Simulation summary

InGaZnO4 quenched into the amorphous state at 3 K ps⁻¹, O atom (bonded to 1 In and 3 Zn; 3.44 Å from the defect) at interstitial H (charge -1; as a hydroxyl; nearest metals Ga at 2.4 Å, In at 2.4 Å, Zn at 2.4 Å, In at 2.7 Å and Ga at 3.4 Å) / r²SCAN (remark: not checked against measurements; a learned potential made the glass; metals trap two of the electrons, and in HSE06 such forms are almost never as stable as charge +1; includes a lasting rearrangement of the glass; without the cell's charged background, about 0.2 eV higher per unit of positive charge; with the core hole its sign may differ) / ΔEB(O 1s, initial state) with respect to the pristine-film O average 0.24 eV / initial-state chemical shift of the O 1s XPS binding energy from the same atom's defect-free value -0.02 eV